hybrid DFT (HSE06) predicts that the (010) surface of Ca2Ni (Pnma) (film thickness 5.9 Å) (remark: doubtful) has an electronic density of states near the Fermi level (within about 0.2 eV) of 0.418 states/eV per atom.
PBEsol+DMFT predicts that V3Se4 (C2/m) (remark: not the ground state) has a highest long-lived on-site d-electron moment in the paramagnetic (PM) phase of 2.155 Bohr magnetons and a highest instantaneous on-site magnetic moment of the d electrons of 2.578 Bohr magnetons.
hybrid DFT (HSE06) gives the (110) surface of Fr2ScAgCl6 (Fm-3m) (11.0 Å film) a mean nearest-neighbour distance of 2.746 angstrom, a separation of the film's two opposite outermost atomic planes of 10.91 angstrom and a min. internuclear distance of 2.376 angstrom.
hybrid DFT (HSE06) gives a neutral Al-on-As antisite (site 4 of 4) in GaAl3As4 (P3m1) (periodic cell with 32 atoms) (remark: doubtful) a computed maximum gap around the Fermi energy of 0.444 eV, a total spin moment per cell of 0.500 Bohr magnetons and a largest on-site spin moment of 0.052 Bohr magnetons. Experimentally, undoped Ga0.25Al0.75As (alloy, F-43m) has a band gap of 2.0 eV (300 K, indirect, Schottky barrier photoresponse).
PET-OMat-S (machine-learned potential) predicts that the (111) surface of RhNi3 (Pm-3m) (4.1 Å film) has a surface energy σ of 1.85 J m-2.
DFT (PBEsol) predicts that the (100) surface of YPtZnAl2 (I4mm) (film thickness 8.2 Å) has a surface energy σ of 1.49 J m-2.
mBEEF gives a Sb substitutional on In (site 1 of 2) in In3Ga2Te5 (C2/m) (Sb doping level: 16.7%) an electronic density of states near the Fermi level (within about 0.4 eV) of 0.403 states/eV per atom.
DFT (r2SCAN) predicts that CrAl (Fd-3m) has a largest on-site spin moment of 2.967 Bohr magnetons.
DFT (PBEsol) predicts that a Nb substitutional on Ta in HfTaC2 (R-3m) (1/7 substitution) has a substitution energy of 0.14 eV.
hybrid DFT (HSE06) gives the (11-20) surface of NaCuBrI (P3m1) (film thickness 10.8 Å) a computed band gap of 3.27 eV.
HSE12s+SOC predicts that ZrW2O8 (P-3m1) has an electron effective mass of 0.79 m_0.
hybrid DFT (HSE06) gives the (010) surface of Sc2RuGeSi (C2/m) (4.0 Å film) an electronic density of states near the Fermi level (within about 0.2 eV) of 0.517 states/eV per atom.
DFT (LDA) predicts that neutral O in an interstitial position in ScHfPd4Ga2 (P-6m2) (relative to the pure elements, supercell of 32 atoms) (remark: doubtful: it includes the strain energy of another functional's geometry) has a defect formation energy of -3.60 eV.
vdW-DF2 predicts that the (11-20) surface of CoNiCuAl2 (P3m1) (7.8 Å film) has an electronic density of states near the Fermi level (within about 0.2 eV) of 0.744 states/eV per atom.
DFT (PBEsol) gives Mg4MnSTe4 (I-4) a largest on-site spin moment of 4.281 Bohr magnetons.
OFR2 gives the (100) surface of HfGaAl (P4/nmm) (film thickness 9.6 Å) a vacuum work function of 4.18 eV.
r2SCAN+D3(BJ) gives B substituting for Sn in α-SnO (P4/nmm) (1 in 16) an electronic density of states near the Fermi level (within about 0.4 eV) of 0.100 states/eV per atom.
DFT (r2SCAN) predicts that the (010) surface of YSc5S6 (C2/m) (film thickness 5.5 Å) has an electronic density of states near the Fermi level (within about 0.2 eV) of 0.474 states/eV per atom.
HISS gives the (010) surface of InGa2AsSb2 (Imm2) (film thickness 12.9 Å) a computed band gap of 1.34 eV.
TASK gives the (110) surface of LiAlTe2 (I-42d) (11.2 Å film) an electron affinity (EA) of 2.84 eV.
hybrid DFT (HSE06) predicts that the (11-20) surface of LuBiO2 (R-3m) (film thickness 5.1 Å) (remark: doubtful) has a computed band gap of 0.22 eV.
DFT (PBEsol) gives the (110) surface of BaY2Ag3 (P4/mmm) (film thickness 7.9 Å) a surface energy σ of 0.87 J m-2.
PET-OMat-S (machine-learned potential) gives Pb substituting for Al (site 6 of 6) in Al6PAsSb4 (P1) (1 in 24) a substitution energy of 1.39 eV.
hybrid DFT (HSE06) predicts that a Ge substitutional on Pb (site 1 of 3) in MgPb3Sn2S6 (P3m1) (1/9 substitution) has a computed maximum gap around the Fermi energy of 0.623 eV and a computed gap between the highest occupied and lowest unoccupied levels of 0.623 eV.
DFT (PBEsol) gives a Sb substitutional on Mo in TiMoAlN (P63mc) (1/8 substitution) a substitution energy of 3.62 eV.
DFT (LDA) gives the (11-20) surface of Sc3Zn2Ga (P-3m1) (film thickness 4.7 Å) (remark: doubtful: it includes the strain energy of another functional's geometry) a surface energy σ of 1.58 J m-2.
DFT (PBEsol) gives ScIn3Ga2Al4N10 (C2) (remark: doubtful: it relaxed to a cell whose proportions differ from the given one's by over 8%) an electron effective mass of 0.24 m_0.
N12 gives LaAuAs (P63/mmc) (remark: doubtful: it includes the strain energy of another functional's geometry) a heat of formation of -0.93 eV per atom.
optB88-vdW gives Te substituting for Br (site 3 of 3) in Sc2H2ClBr3 (P3m1) (1 in 12) (remark: doubtful: the moment doesn't fit the electron count, so bands are partly filled on this k-mesh) a total spin moment per cell of 0.778 Bohr magnetons and a largest on-site spin moment of 0.460 Bohr magnetons.
DFT (PBEsol) gives BaMgPt2Al (I-4m2) an electronic density of states near the Fermi level (within about 0.4 eV) of 0.445 states/eV per atom.
TM gives the (010) surface of Hg2Zn2S3Se (Cm) (film thickness 10.0 Å) a valence band maximum below the vacuum level of 5.76 eV.
hybrid DFT (HSE06) gives the (010) surface of Fe2Co2Al7 (C2/m) (film thickness 7.4 Å) (remark: doubtful: the k-mesh, or the interpolation on it, may be too coarse) a vacuum work function of 4.03 eV.